We ran B3LYP-D4/C-PCM on aqueous-phase silicon–oxygen bond scission by F⁻ in silicon oxynitride modeled as the Si(OSiH3)2(NH2)-OSiH3 cluster (microsolvated by 3 extra waters, 1 mol/L etchant, associative route) (remark: this method missed its lab check) and found that its Gibbs energy rise at 25 °C (between the two points that set ωB97M-V's barrier) is 83.1 kJ/mol.
When the aqueous cleavage of the Si-Si bond of SiH3-SiH3 (a cluster model of silicon) by two HF (3 further explicit waters, etchant at 1 mol/L, its parts already together, direct path with no adduct) is calculated with B3LYP-D4/C-PCM (remark: this method missed its lab check), the Gibbs energy rise at 25 °C (between the two points that set ωB97M-V's barrier) is 136.3 kJ/mol.
When the aqueous Si(OH)3-CH2CH2SiH3 + H2O reaction (Si–C cleavage, cluster model of SiC or SiCO) (3 additional explicit water molecules, pure water, direct pathway without an adduct) is calculated with B3LYP-D4/C-PCM (remark: this method missed its lab check), the Gibbs energy rise at 25 °C (between the two points that set ωB97M-V's barrier) is 218.5 kJ/mol.
When the aqueous Si(OH)3-CH2SiH3 + H2O reaction (Si–C cleavage, cluster model of SiC or SiCO) (neat H₂O, associative path, 3 added explicit H₂O) is calculated with B3LYP-D4/C-PCM (remark: this method missed its lab check), the Gibbs energy rise at 25 °C (between the two points that set ωB97M-V's barrier) is 194.8 kJ/mol.
When the aqueous cleavage of the Si-O bond of Si(OSiH3)2Cl-OSiH3 (a cluster model of SiO2) by water (helped by H3PO4) (3 further explicit waters, etchant at 1 mol/L, associative path) is calculated with B3LYP-D4/C-PCM (remark: this method missed its lab check), the Gibbs energy rise at 25 °C (between the two points that set ωB97M-V's barrier) is 89.7 kJ/mol.
When OH⁻-induced rupture of the Si–C bond of SiF3-CH(SiH3)2 (a molecular model of SiC or SiCO) in aqueous media (microsolvated by 3 extra waters, 1 mol/L etchant, associative route) is calculated with B3LYP-D4/C-PCM (remark: this method missed its lab check), the Gibbs energy rise at 25 °C (between the two points that set ωB97M-V's barrier) is 136.1 kJ/mol.
We ran B3LYP-D4/C-PCM on the aqueous oxidation of the Si-Ge bond of Si(OH)3-GeH3 (a cluster model of SiGe) by HO2⁻ (3 further explicit waters, etchant at 1 mol/L, multistep oxidation) (remark: this method missed its lab check; ωB97M-V's barriers for Ge and SiGe are far above those from measured etch rates) and found that its Gibbs energy rise at 25 °C (between the two points that set ωB97M-V's barrier) is 42.4 kJ/mol.
We ran B3LYP-D4/C-PCM on the aqueous cleavage of the Zn-O bond of Zn(OH)(H2O)2-OZn(OH)(H2O)2 (a cluster model of an oxide of In, Ga, Zn or Sn, such as IGZO or ITO) by water (helped by NH3) (explicit solvation by 3 extra waters, 1 molar etchant, hydrolytic mechanism) (remark: this method missed its lab check; the metal has fewer neighbors than in many solids, so may react far more easily than its film; the metal may hold too few waters; ωB97M-V's barriers on metals are below measured ones; forms with a further bridge, which can be much lower, were left out) and found that its Gibbs energy rise at 25 °C (between the two points that set ωB97M-V's barrier) is 70.9 kJ/mol.
We ran B3LYP-D4/C-PCM on the aqueous oxidation of the Si-Si bond of SiH2(OH)-Si(SiH3)2GeH3 (a cluster model of SiGe) by peracetic acid (3 extra explicit H2O, [etchant] = 1 M, multistep oxidation pathway) (remark: this method missed its lab check) and found that its Gibbs energy rise at 25 °C (between the two points that set ωB97M-V's barrier) is 73.5 kJ/mol.
We ran B3LYP-D4/C-PCM on the aqueous cleavage of the Si-C bond of Si(OH)3-CH2NH2 (a cluster model of a low-k film, as made or after a plasma) by HF (microsolvated by 3 extra waters, 1 mol/L etchant, associative route) (remark: this method missed its lab check) and found that its Gibbs energy rise at 25 °C (between the two points that set ωB97M-V's barrier) is 138.7 kJ/mol.
When H3PO4-assisted hydrolysis of the Si–N bond in the silicon oxynitride cluster model Si(OSiH3)(NH2)2-NHSiH3 in aqueous solution (microsolvated by 3 extra waters, 1 mol/L etchant, associative route) is calculated with B3LYP-D4/C-PCM (remark: this method missed its lab check; probably overstates the barrier, as another protonated group would leave first; ωB97M-V's Si-N barriers are far below those from measured etch rates), the Gibbs energy rise at 25 °C (between the two points that set ωB97M-V's barrier) is 69.3 kJ/mol.
We ran B3LYP-D4/C-PCM on the Si(NHSiH3)2(OH)-NHSiH3 + NH4⁺/HF2⁻ reaction in water (Si–N cleavage, silicon nitride cluster model) (3 additional explicit water molecules, 1 M preassociated etchant, associative pathway) (remark: this method missed its lab check; ωB97M-V's Si-N barriers are far below those from measured etch rates) and found that its Gibbs energy rise at 25 °C (between the two points that set ωB97M-V's barrier) is 63.2 kJ/mol.
When F⁻-induced Si–Si bond scission in the silicon model cluster SiH2(SiH3)–SiH3 in water (1 further explicit water, etchant at 1 mol/L, associative path) is calculated with B3LYP-D4/C-PCM (remark: this method missed its lab check; rough, as its top isn't a saddle; with so few waters the separated reactants lie too high, so the etchant seems too reactive), the Gibbs energy rise at 25 °C (between the two points that set ωB97M-V's barrier) is 84.6 kJ/mol.
We ran B3LYP-D4/C-PCM on the aqueous cleavage of the Si-O bond of Si(OH)2F-OSiH3 (a cluster model of SiO2) by HF2⁻ with NH4⁺ (3 further explicit waters, etchant at 1 mol/L, its parts already together, associative path) (remark: this method missed its lab check) and found that its Gibbs energy rise at 25 °C (between the two points that set ωB97M-V's barrier) is 47.8 kJ/mol.
We ran B3LYP-D4/C-PCM on the aqueous cleavage of the Ge-O bond of Ge(OH)3-OSiH3 (a cluster model of SiGe's oxide) by H2SO4 (3 further explicit waters, etchant at 1 mol/L, its parts already together, associative path) (remark: this method missed its lab check) and found that its Gibbs energy rise at 25 °C (between the two points that set ωB97M-V's barrier) is 32.0 kJ/mol.
When the aqueous cleavage of the Si-H bond of Si-H on the dimer of a nine-atom cage cut from Si(100) and capped with H (a cluster model of silicon) by water (neat H₂O, associative path, 3 added explicit H₂O) is calculated with B3LYP-D4/C-PCM (remark: this method missed its lab check), the Gibbs energy rise at 25 °C (between the two points that set ωB97M-V's barrier) is 150.4 kJ/mol.
When the aqueous-phase attack of the OH⁻ ion that cleaves the Si–N bond of Si(OH)3-NHSi(OH)3 (a cluster representing silicon nitride) (microsolvated by 3 extra waters, 1 mol/L etchant, associative route) is calculated with B3LYP-D4/C-PCM (remark: this method missed its lab check; ωB97M-V's Si-N barriers are far below those from measured etch rates), the Gibbs energy rise at 25 °C (between the two points that set ωB97M-V's barrier) is 68.3 kJ/mol.
We ran B3LYP-D4/C-PCM on the aqueous cleavage of the B-O bond of B(OH)2-OSi(OH)3 (a cluster model of borosilicate glass) by HF2⁻ with NH4⁺ (3 additional explicit water molecules, 1 M preassociated etchant, associative pathway) (remark: this method missed its lab check) and found that its Gibbs energy rise at 25 °C (between the two points that set ωB97M-V's barrier) is 28.5 kJ/mol.
We ran B3LYP-D4/C-PCM on the aqueous cleavage of the Si-O bond of Si(OH)3-OSi(OH)3 (a cluster model of SiO2) by water (helped by H2PO4⁻) (3 further explicit waters, etchant at 1 mol/L, associative path) (remark: this method missed its lab check) and found that its Gibbs energy rise at 25 °C (between the two points that set ωB97M-V's barrier) is 83.0 kJ/mol.
We ran B3LYP-D4/C-PCM on the aqueous cleavage of the Si-O bond of Si(OH)3-OSiH3 (a cluster model of SiO2) by F⁻ (2 further explicit waters, etchant at 1 mol/L, associative path) (remark: this method missed its lab check) and found that its Gibbs energy rise at 25 °C (between the two points that set ωB97M-V's barrier) is 66.8 kJ/mol.
When the wet-etch step in which aqueous F⁻ breaks the Hf-N bond of Hf(OH)3-NHHf(OH)3 (a surface cluster model of surface-oxidized hafnium nitride) (extra explicit waters: 3, etchant: 1 M, path: new group binds to the metal first) is calculated with B3LYP-D4/C-PCM (remark: this method missed its lab check; the metal has fewer neighbors than in many solids, so may react far more easily than its film; the metal may hold too few waters; ωB97M-V's barriers on metals are below measured ones; forms with a further bridge, which can be much lower, were left out), the Gibbs energy rise at 25 °C (between the two points that set ωB97M-V's barrier) is 61.8 kJ/mol.
We ran B3LYP-D4/C-PCM on the aqueous reaction SiH2(SiH3)-OH + H3PO4 (Si–O cleavage, silicon cluster model) (microsolvated by 3 extra waters, 1 mol/L etchant, associative route) (remark: this method missed its lab check) and found that its Gibbs energy rise at 25 °C (between the two points that set ωB97M-V's barrier) is 60.4 kJ/mol.
When the aqueous cleavage of the Ti-N bond of Ti(OOH)(OH)2-NHTi(OH)3 (a cluster model of titanium nitride in peroxide) by HF with H3O⁺ (3 extra explicit H2O, [preassociated etchant] = 1 M, via initial coordination of the entering group to the metal) is calculated with B3LYP-D4/C-PCM (remark: this method missed its lab check; rough, as its top isn't a saddle; the metal has fewer neighbors than in many solids, so may react far more easily than its film; the metal may hold too few waters; ωB97M-V's barriers on metals are below measured ones; forms with a further bridge, which can be much lower, were left out), the Gibbs energy rise at 25 °C (between the two points that set ωB97M-V's barrier) is 12.9 kJ/mol.
We ran B3LYP-D4/C-PCM on the aqueous-phase attack of the OH⁻ ion that cleaves the Si–N bond of Si(OH)3-NHSiH3 (a cluster representing silicon nitride) (microsolvated by 3 extra waters, 1 mol/L etchant, associative route) (remark: this method missed its lab check; ωB97M-V's Si-N barriers are far below those from measured etch rates) and found that its Gibbs energy rise at 25 °C (between the two points that set ωB97M-V's barrier) is 75.8 kJ/mol.